Task: estimate the LAK on r²SCAN geometries result for a Ga atom (bonded to 4 O; 2.43 Å from the defect) at interstitial H (charge -1; as a hydroxyl; nearest metals Ga at 2.4 Å, Zn at 2.6 Å, In at 2.6 Å, Ga at 3.0 Å and Ga at 3.1 Å) in low-density amorphous InGaZnO4 (4.75 g/cm³) (remark: such values missed their lab check; a learned potential made the glass; metals trap two of the electrons, and in HSE06 such forms are almost never as stable as charge +1; includes a lasting rearrangement of the glass).
Answer: NQCC C_Q for Ga-71 27.5 MHz